crystal; method; remark; harmonic free energy of adsorption at 10 Pa (200 °C) [eV]; harmonic free energy of adsorption at 10 Pa (300 °C) [eV]; harmonic free energy of adsorption at 10 Pa (400 °C) [eV]
CH3CHCHCCH adsorbed on Mo(321); optB88-vdW//rev-vdW-DF2; the same calculation in rev-vdW-DF2 missed its lab check on binding energies; -2.88; -2.56; -2.25